We ran r²SCAN+rVV10 on neutral V_W in Se4TaW [#51] (24-site supercell) (remark: doubtful: the cells may differ in a second way, such as a distortion that only some of them made, so their differences needn't come from the stated change) and found that its density of states within about 0.4 eV of the Fermi level is 0.360 states/eV per atom. We ran HSE06+D3(BJ) on VSn4Se10 [C2/m] and found that its net moment is 0.07 μB/atom. When a Ga3Pt3Sc(10-11) slab [#148] (11.0 Å thick film) is calculated with DFT-PBEsol, the surface energy is 1.47 J/m2. When K2Li2S4Th [#12] is calculated with DFT (r2SCAN), the energy of formation is -1.83 eV/atom. We ran DFT (LDA) on a sheet of ReSTe [P-1] (1 layer) and found that its calculated band gap is 1.07 eV. When Bi2PdY6 [#189] is calculated with HSE12s, the calculated band gap is 0.00 eV. We ran DFT (r2SCAN) on CuGa5 [#140] (remark: doubtful) and found that its density of states within about 0.4 eV of the Fermi level is 0.314 states/eV per atom. We ran DFT (r2SCAN) on neutral Sn_Ga (site 1 of 2) in Ga2N4SnZn [#82] (vs. pure elements, 40 atoms/cell) and found that its defect formation energy is 2.49 eV.